Computed values

We ran r2SCAN+rVV10 on K2TaNbO6 (Fm-3m, cubic) and found that its electron effective mass is 0.42 m_e.
We ran DFT (PBE) on Ta2AsP (Imm2, orthorhombic) (remark: without LO-TO splitting) and found that its top zone-centre optical mode is 375 cm^-1.
When Ti7NiSi8 (Cm, monoclinic) (P = 12 GPa) is calculated with PET-OMat-S (machine-learned potential), the V/N is 13.7 A^3/atom.
We ran PET-OMat-S (machine-learned potential) on Ru3Ir2NiCu2 (C222) and found that its Voigt–Reuss–Hill shear modulus is 100.9 GPa, its modulus of elasticity (Hill average) is 265.6 GPa, its Hill-averaged Poisson ratio is 0.317, its polycrystalline longitudinal sound velocity is 5.235 km s⁻¹, its transverse elastic wave velocity in the polycrystal is 2.712 km s⁻¹ and its Debye temperature ΘD from the average sound velocity is 382.3 K.